First-principles data

compound  system  method  remark  isotropic ⁶⁹Ga hyperfine coupling a [MHz]  axial ⁶⁹Ga hyperfine coupling b (A∥ = a + 2b) [MHz]
wurtzite GaN  (B_Ga–Fe_Ga) defect complex, charge -1, spin 2, about C1 symmetry, nucleus: Ga with 4 N at 1.91 to 2.00 Å, 3.09 Å from the atom with the most spin  PBEsol on HSE06 geometries  the isotropic part lacks core polarization  6.99  0.69
β-Ga2O3  (C_O–Mg_Ga) defect complex, charge +2, spin 1/2, on the O site with 3 Ga at a mean 1.91 Å and the Ga site with 6 O at a mean 2.00 Å, about C1 symmetry, nucleus: Ga with 3 O at 1.81 to 1.86 Å and 1 C at 2.01 Å, 2.01 Å from the atom with the most spin  DD-PBE0 on HSE06 geometries  the isotropic part lacks core polarization  60.6  15.4